Calculations on n-type carriers in pyrochlore Pt2Y2O7 with HSE06 + SOC yield a (PF/τ)_max (300 K) of 7.9 ×10¹⁰ W/(m K² s), a (PF/τ)_max (600 K) of 20 ×10¹⁰ W/(m K² s) and a (PF/τ)_max (900 K) of 31 ×10¹⁰ W/(m K² s).

Calculations on n-type carriers in AlIn2F9 (P321) with HSE06 + SOC yield a S (900 K, doping 1e+18 cm⁻³) of -551 uV/K, a S (900 K, doping 1e+19 cm⁻³) of -354 uV/K and a S (900 K, doping 1e+20 cm⁻³) of -170 uV/K.

With r2SCAN+rVV10, we obtain for In3RbS5 (P2/m) (at 300 K) a median group velocity of heat-carrying phonons along the direction of lowest thermal conductivity of 0.97 km/s and a median lifetime of heat-carrying phonons along the direction of lowest thermal conductivity of 6.4 ps.

With r2SCAN, we obtain for Rh7Tb4Sb6 (Im-3m) a ħω_p of 2.6 eV, an rms Fermi velocity of 0.33 ×10⁶ m/s, a Fermi-level density of states g(E_F) summed over spin of 0.47 per eV per atom, an electron-phonon coupling strength of 0.46, a λ_tr of 0.49 and a phonon energy at which the cumulative transport electron-phonon coupling reaches half its total of 12 meV.